DFT results

With RPBE on rescaled r2SCAN geometries, we obtain for the bound He–vacancy pair, with the vacancy on the Si site, in ruthenium monosilicide (RuSi) (Pm-3m) (remark: not checked against measurements) a log10 of the vacancy-to-host-atom ratio at which half of the helium is trapped at 100 °C of -58.9, a log10 of the vacancy-to-host-atom ratio at which half of the helium is trapped at 400 °C of -32.5 and a log10 of the vacancy-to-host-atom ratio at which half of the helium is trapped at 800 °C of -20.2.
With r2SCAN meta-GGA, we obtain for the bound He–vacancy pair, with the vacancy on the Si site, in trinickel silicide (Ni3Si) (Pm-3m) (remark: not checked against measurements) a log10 of the vacancy-to-host-atom ratio at which half of the helium is trapped at 100 °C of -47.9, a log10 of the vacancy-to-host-atom ratio at which half of the helium is trapped at 400 °C of -26.6 and a log10 of the vacancy-to-host-atom ratio at which half of the helium is trapped at 800 °C of -16.7.
With r2SCAN meta-GGA, we obtain for the bound He–vacancy pair, with the vacancy on the Ti site, in titanium disilicide (TiSi2) (Cmcm) (remark: not checked against measurements) a log10 of the vacancy-to-host-atom ratio at which half of the helium is trapped at 100 °C of -40.9, a log10 of the vacancy-to-host-atom ratio at which half of the helium is trapped at 400 °C of -23.1 and a log10 of the vacancy-to-host-atom ratio at which half of the helium is trapped at 800 °C of -14.8.
Calculations on the bound He–vacancy pair, with the vacancy on the Si site, in trimolybdenum silicide (Mo3Si) (Pm-3n) with r2SCAN+rVV10 on rescaled r2SCAN geometries (remark: not checked against measurements) yield a log10 of the vacancy-to-host-atom ratio at which half of the helium is trapped at 100 °C of -45.3, a log10 of the vacancy-to-host-atom ratio at which half of the helium is trapped at 400 °C of -25.6 and a log10 of the vacancy-to-host-atom ratio at which half of the helium is trapped at 800 °C of -16.4.
Calculations on the bound He–vacancy pair, with the vacancy on the Ir site, in Al1 Ir1 (Pm-3m) with PBEsol on rescaled r2SCAN geometries (remark: not checked against measurements; the real crystal is probably full of vacancies, unlike this ideal one) yield a log10 of the vacancy-to-host-atom ratio at which half of the helium is trapped at 100 °C of -57.3, a log10 of the vacancy-to-host-atom ratio at which half of the helium is trapped at 400 °C of -31.6 and a log10 of the vacancy-to-host-atom ratio at which half of the helium is trapped at 800 °C of -19.7.